Crystal & Case & Method & Remark & Result \\
\hline
hydrolysis of the Si–O bond in the SiO$_2$ cluster model Si(OH)$_2$F-OSiH$_3$ by H2O in aqueous solution & extra explicit H2O: 3, medium: pure water, mechanism: associative & ωB97M-V/C-PCM//B3LYP-D4 & this method missed its lab check; the change with temperature is unreliable & decadic logarithm of the Eyring–Polanyi rate per bond in s⁻¹ at 80 °C in neat water 3.3; decadic logarithm of the Eyring–Polanyi rate per bond in s⁻¹ at 160 °C in neat water 3.4 \\
the aqueous cleavage of the Ge-O bond of Ge(OH)3-OH by HF2⁻ & 3 further explicit waters, etchant at 1 mol/L, associative path & ωB97M-V/C-PCM//B3LYP-D4 & this method missed its lab check; the change with temperature is unreliable & log10 of the per-bond transition state theory rate in s⁻¹ at 80 °C in 1 M etchant 8.9 \\
the aqueous cleavage of the Al-O bond of Al(OH)2(H2O)-OSi(OH)3 (a cluster model of a silicate of Al) by HF with H3O⁺ & 3 further explicit waters, etchant at 1 mol/L, its parts already together, a path on which the metal first binds the new group & LC-ωPBE-D3(BJ)/SMD//B3LYP-D4 & this method missed its lab check; the change with temperature is unreliable; the metal has fewer neighbors than in many solids, so may react far more easily than its film; the metal may hold too few waters; ωB97M-V's barriers on metals are below measured ones; forms with a further bridge, which can be much lower, were left out & log10 k (Eyring, per bond, k in s⁻¹, 80 °C, 1 M preassociated etchant) 1.4 \\
bond-cleaving attack of F⁻ in water on the Nb–N bond of NbO(OH)2-NHNbO(OH)2 (a model cluster for an oxidized Nb nitride surface) & 3 additional explicit waters, etchant concentration 1 mol/L, via initial coordination of the entering group to the metal & LC-ωPBE-D3(BJ)/SMD//B3LYP-D4 & this method missed its lab check; the change with temperature is unreliable; the vibrations don't confirm a saddle; the metal has fewer neighbors than in many solids, so may react far more easily than its film; the metal may hold too few waters; ωB97M-V's barriers on metals are below measured ones; forms with a further bridge, which can be much lower, were left out & log10 of the per-bond transition state theory rate in s⁻¹ at 80 °C in 1 M etchant 4.8 \\
H$_3$PO$_4$-mediated splitting of the Hf–O bond in the Hf(OH)$_3$-OSi(OH)$_3$ cluster model of hafnium silicate in aqueous media & extra explicit waters: 3, etchant: 1 M, path: new group binds to the metal first & ωB97M-V/C-PCM//B3LYP-D4 & this method missed its lab check; the change with temperature is unreliable; the metal has fewer neighbors than in many solids, so may react far more easily than its film; the metal may hold too few waters; ωB97M-V's barriers on metals are below measured ones; forms with a further bridge, which can be much lower, were left out & log10 of the per-bond transition state theory rate in s⁻¹ at 80 °C in 1 M etchant 4.6; log10 of the per-bond transition state theory rate in s⁻¹ at 160 °C in 1 M etchant 6.0 \\
reaction of the HF$_2$⁻ ion with GeH(SiH$_3$)(OH)-H (a cluster model of SiGe) in water that breaks the Ge-H bond & explicit solvation by 3 further H2O, 1 mol dm⁻³ etchant, by an associative mechanism & r²SCAN-D4/SMD//B3LYP-D4 & this method missed its lab check; the change with temperature is unreliable; ωB97M-V's barriers for Ge and SiGe are far above those from measured etch rates & log10 of the per-bond transition state theory rate in s⁻¹ at 80 °C in 1 M etchant -3.0 \\
the aqueous oxidation of the Si-Ge bond of SiH2(OH)-Ge(SiH3)3 (a cluster model of SiGe) by HO2⁻ & 3 further explicit waters, etchant at 1 mol/L, multistep oxidation & ωB97M-V/C-PCM//B3LYP-D4 & this method missed its lab check; the change with temperature is unreliable; ωB97M-V's barriers for Ge and SiGe are far above those from measured etch rates & log10 of the per-bond transition state theory rate in s⁻¹ at 80 °C in 1 M etchant 8.4 \\
the aqueous cleavage of the Si-Si bond of SiH-Si at a corner of a ten-atom cage cut from silicon and capped with H, as on a (111) face (a cluster model of silicon) by HF & 3 further explicit waters, etchant at 1 mol/L, associative path & LC-ωPBE-D3(BJ)/SMD//B3LYP-D4 & this method missed its lab check; the change with temperature is unreliable & log10 of the per-bond transition state theory rate in s⁻¹ at 80 °C in 1 M etchant -9.8 \\
HF attack on SiH$_2$(NH$_2$)–NHSiH$_3$ (molecular model of hydrogen-rich SiN_x or polysilazane) in water with cleavage of the Si–N bond & explicit solvation by 3 further H2O, 1 mol dm⁻³ etchant, by an associative mechanism & PBE0-D3(BJ)/SMD//B3LYP-D4 & this method missed its lab check; the change with temperature is unreliable; probably overstates the barrier, as another protonated group would leave first; ωB97M-V's Si-N barriers are far below those from measured etch rates & log10 of the per-bond transition state theory rate in s⁻¹ at 80 °C in 1 M etchant 4.4 \\
aqueous-phase Cl$_2$ oxidation of the SiH(SiH$_3$)$_2$-SiH$_3$ cluster model of Si at its Si-Si bond & +3 explicit H2O, 1 M etchant, 1-step oxidation & ωB97M-V/C-PCM//B3LYP-D4 & this method missed its lab check; the change with temperature is unreliable & log10 of the per-bond transition state theory rate in s⁻¹ at 80 °C in 1 M etchant -3.9 \\
cleavage of the Si–C bond in Si(OSiH$_3$)$_3$-CH$_3$, a molecular model of low-k organosilicate glass, by the HF$_2$⁻ ion in water & explicit solvation by 3 further H2O, 1 mol dm⁻³ etchant, by an associative mechanism & LC-ωPBE-D3(BJ)/SMD//B3LYP-D4 & this method missed its lab check; the change with temperature is unreliable & log10 of the per-bond transition state theory rate in s⁻¹ at 80 °C in 1 M etchant -13.5 \\
water-induced Si–O bond rupture facilitated by aqueous HF in the organosilicate low-k model compound Si(CH$_3$)$_3$-OSiH$_3$ & with 3 extra water molecules treated explicitly, 1 mol L⁻¹ etchant, direct pathway involving no adduct & r²SCAN-D4/SMD//B3LYP-D4 & this method missed its lab check; the change with temperature is unreliable & log10 of the per-bond transition state theory rate in s⁻¹ at 80 °C in 1 M etchant -4.5 \\